Simulation summary

bare non-crystalline Al2O3, surface Al atom (bonded to 3 O, and to S of the adsorbate; 0.2 Å below the adsorbate-free surface's top heavy atom) beside intact adsorbed EtSH, adsorbed at an areal density of 0.90/nm² by r2SCAN+rVV10 (remark: one small patch, and a learned potential made the glass; at best metastable, as a reacted form is lower) => distance from Al to its nearest bonded O neighbour 1.69 Å, distance from Al to its farthest bonded O neighbor 1.80 Å, Al(surface)-S(adsorbate) bond distance 2.43 Å